First-principles data

| Crystal | Space group | System | Functional | Remark | Result |
|---|---|---|---|---|---|
| tetragonal MgCu2VTe4 | I-42m, tetragonal | - | PET-OMat-S (machine-learned potential) | - | frequency of the lowest Γ-point optical mode (negative values denote imaginary frequencies) 49.53 cm⁻¹ |
| tetragonal NbPt2 | I4/mmm, tetragonal | - | HISS+SOC | - | frequency of the lowest Γ-point optical mode (negative values denote imaginary frequencies) 119.4 cm⁻¹ |
| orthorhombic In5NP3As | Imm2, orthorhombic | - | GFN1-xTB (tight binding) | - | frequency of the lowest Γ-point optical mode (negative values denote imaginary frequencies) 26.81 cm⁻¹ |
| orthorhombic Zn2ScNO2 | Cmc21, orthorhombic | in the Zn2GaNO2 lattice | PBE0 | - | frequency of the lowest Γ-point optical mode (negative values denote imaginary frequencies) 108.5 cm⁻¹ |
| orthorhombic Ta2S5 | Cmmm, orthorhombic | - | SevenNet-0 (machine-learned potential) | doubtful: it relaxed to a cell whose proportions differ from the given one's by over 8% | frequency of the lowest Γ-point optical mode (negative values denote imaginary frequencies) -128.5 cm⁻¹ |
| trigonal CaAg2Se2 | P-3m1, trigonal | - | GGA-PBEsol | - | frequency of the lowest Γ-point optical mode (negative values denote imaginary frequencies) 65.33 cm⁻¹ |
| Mg4TeSe3 | Pm-3m | +1% biaxial strain in the (111) plane | HSE | - | frequency of the lowest Γ-point optical mode (negative values denote imaginary frequencies) 56.10 cm⁻¹ |
| monoclinic SnTi3S8 | C2/m, monoclinic | - | GFN1-xTB (tight binding) | doubtful: it relaxed to a cell whose proportions differ from the given one's by over 8% | frequency of the lowest Γ-point optical mode (negative values denote imaginary frequencies) 14.02 cm⁻¹ |
| orthorhombic YAgSSe | Cmm2, orthorhombic | - | BEEF-vdW | - | frequency of the lowest Γ-point optical mode (negative values denote imaginary frequencies) 32.78 cm⁻¹ |
| cubic Nb3As | Pm-3n, cubic | - | GGA-PBEsol | - | frequency of the lowest Γ-point optical mode (negative values denote imaginary frequencies) 141.7 cm⁻¹; λ 0.373; electron mean free path at room temperature 5.402 nm |
| tetragonal Pd7Zn | I4/mmm, tetragonal | - | PET-OMAD-S (machine-learned potential) | - | frequency of the lowest Γ-point optical mode (negative values denote imaginary frequencies) 98.62 cm⁻¹ |
| CaMn2Sb2 | P21/m | on the lattice of CaMn2Bi2 | PET-OMat-S (machine-learned potential) | - | frequency of the lowest Γ-point optical mode (negative values denote imaginary frequencies) 53.53 cm⁻¹ |